Calculated properties

compound  case  method  remark  shortest I-Si distance (adsorbate I, surface Si) [Å]
atomic I adsorbed on Si-terminated NiSi2(111) precovered with 5.2 CH2CHCH2 per nm²  1.15 nm² cell  rev-vdW-DF2  the surface itself rearranges; the layer has a lower arrangement that the search missed; the search may have missed a lower arrangement of the layer  2.63